Formula; Symmetry; Functional; Result
cristobalite-like BO4P; -; r2SCAN+rVV10; "minimum optical phonon frequency at q = 0 248 cm-1; max. Gamma-point phonon frequency (incl. LO/TO splitting) 1273 cm-1"
Ca2(CN2)I2; C2/m; r2SCAN+rVV10; "minimum optical phonon frequency at q = 0 53 cm-1; max. Gamma-point phonon frequency (incl. LO/TO splitting) 2105 cm-1"
collapsed tetragonal As2CaFe2; -; PBEsol; "minimum optical phonon frequency at q = 0 158 cm-1; highest Γ-point phonon frequency without LO–TO splitting 334 cm-1; vibrational frequency of calcium moving in phase with its own copies 163 cm-1"
GaMoO4; C2/m, no. 12; r2SCAN+rVV10; "minimum optical phonon frequency at q = 0 107 cm-1; max. Gamma-point phonon frequency (incl. LO/TO splitting) 854 cm-1; mean wavenumber of the polar vibrational modes 160 cm-1"
Br4ClLaO4; P1, no. 1; r2SCAN+rVV10; "minimum optical phonon frequency at q = 0 36 cm-1; max. Gamma-point phonon frequency (incl. LO/TO splitting) 805 cm-1"
As2ReRhTe2; P21, no. 4; r2SCAN+rVV10; "minimum optical phonon frequency at q = 0 92 cm-1; max. Gamma-point phonon frequency (incl. LO/TO splitting) 313 cm-1"
Cl6GeLaTl; P3, no. 143; r2SCAN+rVV10; "minimum optical phonon frequency at q = 0 21 cm-1; max. Gamma-point phonon frequency (incl. LO/TO splitting) 301 cm-1; mean wavenumber of the polar vibrational modes 48 cm-1"
BaPPt; P-6m2, no. 187; r2SCAN+rVV10; "minimum optical phonon frequency at q = 0 90 cm-1; highest Γ-point phonon frequency without LO–TO splitting 283 cm-1"